Computed values

As dangling bond backed by one each of Al, Ga and In, with an O atom added, near the interface of Al<sub>2</sub>O<sub>3</sub> on As-terminated In<sub>0.5</sub>Ga<sub>0.5</sub>As(001), 0.8 Å into the In0.5Ga0.5As from interface 2, the lower As-terminated (001) face of In0.5Ga0.5As against Al2O3 | HSE06 hybrid DFT (remark: one site in one model; shallow levels aren't counted; a lower structure may be missing; the passivant also bonds to other atoms) | lowest-energy charge state with the Fermi level at the In<sub>0.5</sub>Ga<sub>0.5</sub>As valence band edge: 1 e | q (E<sub>F</sub> at In<sub>0.5</sub>Ga<sub>0.5</sub>As CBM): -1 e
In on P's site near the interface of pseudomorphic In0.5Ga0.5As on InP(001), 5.2 Å into the InP from interface 1, at a site bonded to 4 In | TASK (remark: one site in one model; shallow levels aren't counted) | lowest-energy charge state with the Fermi level at the In<sub>0.5</sub>Ga<sub>0.5</sub>As valence band edge: 1 e | q (E<sub>F</sub> at In<sub>0.5</sub>Ga<sub>0.5</sub>As CBM): -1 e